Calculated properties

| formula | space group | case | method | remark | result |
|---|---|---|---|---|---|
| alpha-zinc pyrovanadate | - | - | DD-r²SCANH with spin-orbit coupling | - | computed E_gap 4.98 eV |
| Ca3Pb2Bi2O12 | R-3 | - | DFT-r2SCAN | - | density 6.96 g cm⁻³; energy relative to the most stable decomposition products 17 meV per atom; cohesive energy per atom 4.39 eV per atom |
| 1:1:1 Cl/F/NC-terminated Si(111) surface (ε = +3%) | - | - | LDA | counted from the hydrogen-terminated face | change in surface stress (Δf) -0.0995 N/m |
| Si: the Si(001) surface with 2 F added, structure 78b6b4 | - | - | PBEsol | - | energy difference ΔE with respect to the starting configuration 0.96 eV |
| TbFe2Si2(105) | I4/mmm | without spin polarization | DFT-r2SCAN | - | surface energy per unit area 2.00 J/m² |
| YTaON2 | Ama2 | - | DFT-r2SCAN | - | density 8.62 g cm⁻³; energy relative to the most stable decomposition products 67 meV per atom; cohesive energy per atom 7.08 eV per atom |
| SiC: 4H-SiC with 1 B, 2 C and 1 N added, and 1 Si removed, in charge state +1, structure f1442c | - | - | PBEsol | - | energy difference ΔE with respect to the starting configuration 0.92 eV |
| CaHf(BO3)2 | R-3 | - | DFT-r2SCAN | - | density 4.97 g cm⁻³; energy relative to the most stable decomposition products -2 meV per atom; cohesive energy per atom 6.98 eV per atom |